{"compound": "Cccm SrGa2Te4(010) on P63mc InN(10-10)", "method": "r2SCAN+rVV10", "work of separation per unit area [J m⁻²]": 0.830, "smallest cross-interface atomic separation [Å]": 2.53, "dipole potential step across the interface [eV]": -1.03}
{"compound": "Fm-3m Cu(111) on Fm-3m TbTe(100)", "method": "r2SCAN+rVV10", "work of separation per unit area [J m⁻²]": 1.64, "smallest cross-interface atomic separation [Å]": 2.74, "interfacial contact potential [eV]": 1.55}
{"compound": "cubic RbBr(110)/hexagonal MoTe₂(0001)", "method": "r2SCAN+rVV10", "work of separation per unit area [J m⁻²]": 0.234, "smallest cross-interface atomic separation [Å]": 3.74, "dipole potential step across the interface [eV]": -0.348}
{"compound": "tetragonal Sn(100)/B1 TbTe(100)", "method": "r2SCAN+rVV10", "work of separation per unit area [J m⁻²]": 1.37, "smallest cross-interface atomic separation [Å]": 3.14, "interfacial contact potential [eV]": 0.755}
{"compound": "P4/nmm BiOI(001) on I4/mmm Ba2ZrO4(001)", "method": "r2SCAN+rVV10", "work of separation per unit area [J m⁻²]": 0.318, "smallest cross-interface atomic separation [Å]": 3.82, "dipole potential step across the interface [eV]": 1.08}
{"compound": "SiC(110) [F4̄3m]/cubic GaN(110)", "method": "r2SCAN+rVV10", "work of separation per unit area [J m⁻²]": 5.52, "smallest cross-interface atomic separation [Å]": 1.79, "dipole potential step across the interface [eV]": 0.935}
{"compound": "cubic Ge(110)/sulvanite-type Cu₃TaTe₄(100)", "method": "r2SCAN+rVV10", "work of separation per unit area [J m⁻²]": 0.674, "smallest cross-interface atomic separation [Å]": 2.46, "dipole potential step across the interface [eV]": 0.703}
{"compound": "hexagonal Zr₅Al₃C(101̄0)/tetragonal AgAlS₂(101)", "method": "r2SCAN+rVV10", "remark": "this method failed a lab check: work of separation", "work of separation per unit area [J m⁻²]": 2.14}
{"compound": "orthorhombic ZnGeN₂(010)/kesterite-type Cu₂ZnSnS₄(100)", "method": "r2SCAN+rVV10", "work of separation per unit area [J m⁻²]": 1.16, "smallest cross-interface atomic separation [Å]": 1.70, "dipole potential step across the interface [eV]": -0.0665}
{"compound": "cubic Nb₃Pt(100)/cubic FeNi₃(100)", "method": "r2SCAN+rVV10", "work of separation per unit area [J m⁻²]": 5.03, "smallest cross-interface atomic separation [Å]": 2.47, "interfacial contact potential [eV]": -0.271}
{"compound": "orthorhombic ScAlN₂(010) [wurtzite (10-10)]/cubic CdS(110)", "method": "r2SCAN+rVV10", "work of separation per unit area [J m⁻²]": 1.40, "smallest cross-interface atomic separation [Å]": 2.17, "dipole potential step across the interface [eV]": -1.81}
{"compound": "monoclinic HfS₃(001)/4H-CdBr₂(0001)", "method": "r2SCAN+rVV10", "work of separation per unit area [J m⁻²]": 0.263, "smallest cross-interface atomic separation [Å]": 3.66, "dipole potential step across the interface [eV]": -0.00630}
{"compound": "I-42d SiO2(001) on P63mc AlN(10-10)", "method": "r2SCAN+rVV10", "work of separation per unit area [J m⁻²]": 1.87, "smallest cross-interface atomic separation [Å]": 1.71, "dipole potential step across the interface [eV]": 2.02}
{"compound": "rhombohedral InSe(0001)/hexagonal WS₂(0001)", "method": "r2SCAN+rVV10", "work of separation per unit area [J m⁻²]": 0.242, "smallest cross-interface atomic separation [Å]": 3.36, "dipole potential step across the interface [eV]": 0.0802}
{"compound": "3C-Ag(111)/β-BaO₂H₂(101̄), coincidence cell 2", "method": "r2SCAN+rVV10", "remark": "this method failed a lab check: work of separation", "work of separation per unit area [J m⁻²]": 0.499}
{"compound": "cubic BP(111)A/hexagonal Al₅C₃N(0001), coincidence cell 2", "method": "r2SCAN+rVV10", "work of separation per unit area [J m⁻²]": 1.50, "smallest cross-interface atomic separation [Å]": 1.79, "dipole potential step across the interface [eV]": 1.47}